DFT results

| compound | system | theory | remark | result |
|---|---|---|---|---|
| bare Ru(0001) slab | reaction MoCl5 → MoCl4* + Cl* at a full inhibitor layer of butanal (bound by butanal → C4H7O* + ½ H2; 3.8 per nm²), less one molecule per cell,, 1.57 nm² periodic slab model | r2SCAN+rVV10 | not checked against measurements; the inhibitors move aside, over an unknown barrier | reaction energy (from the separated reactants to the adsorbed products) -4.31 eV |
| SiHCl* ⟶ SiCl* + H* at the Ni-terminated (100) facet of δ-phase Ni2Si (lattice constants b < a < c) | - | harmonic transition-state theory on optB88-vdW//rev-vdW-DF2 | the same calculation in rev-vdW-DF2 missed its lab check on barriers | log10 of the forward rate constant in s⁻¹ (200 °C) 10.7; log10 of the forward rate constant in s⁻¹ (300 °C) 11.2; log10 of the forward rate constant in s⁻¹ (400 °C) 11.5; log10 of the backward rate constant in s⁻¹ (300 °C, per site at unit coverages) 11.6 |
| rutile TiO2 with 1 Pb for Ti and 1 O vacancy in 8 formula units | lowest arrangement found, stress-free, space group Cm, the ideal rutile cell's axes a ≤ b | r2SCAN+rVV10 | not checked against measurements; the rutile cell is partly reconstructed | lattice constant a 4.668 Å; lattice constant b 4.668 Å; lattice constant c 2.975 Å; volume per formula unit 32.37 Å³; largest deviation of a cell angle from 90° 2.7 degrees |
| amorphous In-Zn-O with In:Zn = 1:5 | O atom (bonded to 1 In and 3 Zn; 3.85 Å from the defect) at an O vacancy holding one H (charge +1; as H on metal; the missing O was bonded to 4 Zn; nearest metals Zn at 1.8 Å, Zn at 1.8 Å, Zn at 2.4 Å, Zn at 2.9 Å and Zn at 3.1 Å) | HSE06 on r2SCAN geometries | such values missed their lab check; a learned potential made the glass | quadrupole coupling C_Q of ¹⁷O 1.95 MHz |